Calculated properties

compound & method & remark & unrelaxed interfacial cleavage energy [J/m^2] & vertical separation dz at the interface [Å] & WF of the contact [eV] & vacuum level shift on adding the 2D layer [eV] \\
\hline
Hf(0001)/monolayer GaSe & r2SCAN+rVV10 & the sheet didn't stay whole & 3.78 & 2.24 & 4.50 & 0.384 \\
Ti(10-10)/monolayer antimonene & r2SCAN+rVV10 & the sheet didn't stay whole & 4.25 & 1.75 & 3.75 & 0.584 \\
Sn(100)/monolayer MoSe2 & r2SCAN+rVV10 & - & 0.412 & 3.30 & 4.21 & 0.302 \\
NiSi2(111)/monolayer WSe2 & r2SCAN+rVV10 & - & 0.358 & 3.22 & 4.64 & -0.214 \\
monolayer arsenene on Pd(111) & r2SCAN+rVV10 & the sheet didn't stay whole & 2.02 & 2.16 & 5.36 & -0.610 \\
NiAl(110)/monolayer ZrSe3 & r2SCAN+rVV10 & the sheet didn't stay whole & 1.18 & 2.40 & 4.87 & 0.172 \\
TiN(100)/monolayer GeSe & r2SCAN+rVV10 & - & 0.943 & 2.85 & 2.82 & 0.795 \\
monolayer InSe on In(001) & r2SCAN+rVV10 & - & 0.309 & 3.27 & 4.05 & 0.163 \\